[r2SCAN meta-GGA] gamma-trizinc diphosphate, temperature: 200: lattice thermal conductivity along c at 200 K by the Boltzmann equation in r2SCAN = 2.29 W/(m K)